DFT results

WC run on calcite (calcium carbonate), sheared by +2.25% between the [1-100] and [0001] axes finished: theoretical energy band gap = 4.9 eV
r2SCAN+D4 run on AlBP2 (No. 164), pressure: 1 GPa finished: density of states within about 0.2 eV of the Fermi energy = 0.282 states/eV per atom